Computed values

[an optimally tuned hybrid (PBE-based)] Cu2FeSn3S8 [R-3m]: tuned percentage of short-range HF exchange = 20.1 %, spread of the WF selected for tuning = 2.16 Å²